Computed values

1. B2 ScCd in Pm-3m: DFT-r2SCAN single-axis rms displacement u_rms (Sc, 0 K) 0.050 Å, single-axis rms displacement u_rms (Cd, 0 K) 0.045 Å
2. LaPS in Pnma: r2SCAN + SOC (remark: The undoped crystal's own electrons and holes change the coefficient by 10 μV/K or more up to 10¹⁹ per cm³ at 600 K and up to 10²⁰ at 900 K, and the second set's often at heavier doping and lower temperature too. Those values, of which some even have their sign reversed, hang on the gap, and on giving electrons and holes the same relaxation time. r2SCAN usually makes a gap too narrow. HSE06 gives these bands a gap of 0.73 eV) σ/τ (undoped, 300 K) 0.00024 ×10¹⁸ per Ω m s, σ/τ (undoped, 600 K) 0.065 ×10¹⁸ per Ω m s, σ/τ (undoped, 900 K) 0.51 ×10¹⁸ per Ω m s
3. ErS₂ in P2₁/c, T/K = 600: DFT-r2SCAN cubic anharmonic force as a percentage of the harmonic force at classical thermal displacements 21, percent of heat-carrying phonon scattering due to four-phonon processes 10, wave-like tunneling share of κ_L in percent 17
4. NbMnLaBaO₆ in P1: r2SCAN+U frequency of the highest phonon mode 738 cm⁻¹, highest LO phonon frequency at Γ 738 cm⁻¹, DOS-weighted average phonon frequency ω_av 292 cm⁻¹, Debye temperature from the mean lattice vibrational frequency 560 K, width of the widest forbidden frequency range between phonon bands 64 cm⁻¹, phonon zero-point energy E_ZP 54.3 meV/atom
5. copper(II) tungstate in P-1: DFT-r2SCAN (remark: without LO-TO splitting) highest phonon wavenumber at q = 0 (without LO–TO splitting) 972 cm⁻¹
6. PtTaTe₅ in Cmcm, conduction electrons: r2SCAN + SOC (remark: The undoped crystal's own electrons and holes change the coefficient by 10 μV/K or more up to 10²⁰ per cm³ at 300 K, up to 10²⁰ at 600 K and up to 10²¹ at 900 K, and the second set's often at heavier doping and lower temperature too. Those values, of which some even have their sign reversed, hang on the overlap, and on giving electrons and holes the same relaxation time. r2SCAN can close a real gap) 600 K Seebeck coefficient when doped to 1e+18 carriers per cubic centimeter 7 uV/K, 600 K Seebeck coefficient when doped to 1e+19 carriers per cubic centimeter 7 uV/K, 600 K Seebeck coefficient when doped to 1e+20 carriers per cubic centimeter 8 uV/K, 600 K Seebeck coefficient when doped to 1e+21 carriers per cubic centimeter 11 uV/K
7. r-boron nitride in R3m, T/K = 600: r2SCAN+rVV10 lattice thermal conductivity 120 W/mK, k_L (no isotope scattering) 140 W/mK, lattice thermal conductivity of a polycrystal with 100 nm grains 90 W/mK, thermal diffusivity of the lattice 37 mm²/s, C_V 3.31 MJ/(m³ K), heat-capacity-weighted anharmonic linewidth (% of frequency) 0.85
8. MgCr2O4 in Cmcm, at 600 K: r2SCAN+U frequency at 50% cumulative lattice thermal conductivity for 100 nm grains 141 cm⁻¹, frequency at 90% cumulative lattice thermal conductivity for 100 nm grains 361 cm⁻¹